DFT-LDA predicts that P$_{C}$ (site 2 of 2) in Ta$_{4}$AlC$_{3}$ MAX phase (16.7% P doping) has a density of states within about 0.4 eV of the Fermi energy of 0.334 states/eV per atom.
mBEEF gives Cl$_{Te}$ (next to 2 Mn and 1 Ti) in a sheet of Ti$_{2}$MnTe$_{6}$ (1 in every 18 substituted) a density of states within about 0.4 eV of the Fermi energy of 0.317 states/eV per atom, a spin polarisation near the Fermi level of 43.62 %, a cell spin magnetic moment of 11.38 μB and a maximum local spin moment of 3.966 μB.
mBEEF gives Zn2In3 [P63/mmc] a density of states within about 0.4 eV of the Fermi energy of 0.355 states/eV per atom.
HSE06 hybrid DFT predicts that Zr$_{5}$Sn$_{4}$ [P6$_{3}$/mcm, no. 193] has a density of states within about 0.4 eV of the Fermi energy of 0.443 states/eV per atom.
DFT-LDA predicts that Al$_{Ni}$ in RuNi$_{2}$Ga$_{3}$ [P4/mmm, no. 123] (1 in every 8 substituted) has a density of states within about 0.4 eV of the Fermi energy of 0.425 states/eV per atom.
r2SCAN meta-GGA predicts that La$_{3}$Co$_{2}$Ge$_{4}$ [C2/m, no. 12] has a density of states within about 0.4 eV of the Fermi energy of 0.595 states/eV per atom.
HSE06 hybrid DFT predicts that V$_{Y}^{×}$ (site 1 of 2) in Y$_{2}$Cu$_{2}$GeSn [P3m1, no. 156] (24 atoms/cell) has a density of states within about 0.4 eV of the Fermi energy of 0.292 states/eV per atom.
MS-B86bl gives Mg3ScNi4 [P4/mmm] (remark: doubtful: the average over energy may be far from the value at the Fermi level itself, and can even change the other way) a density of states within about 0.4 eV of the Fermi energy of 0.532 states/eV per atom.